formula; symmetry; case; method; result
Rh2WO6; Pbcn; -; r²SCAN+U; "mass per unit volume 8.44 g cm⁻³; energy relative to competing phases 17 meV atom⁻¹"
IrRh3P4Te4; R3, rhombohedral; -; r2SCAN meta-GGA; volume per atom 18.6 Å3/atom
sodium hafnate; C2/m, monoclinic; (021) facet; r2SCAN meta-GGA; surface formation energy 1.03 J m-2
K4MgP14; C2/c; -; r2SCAN meta-GGA; computed energy gap 2.35 eV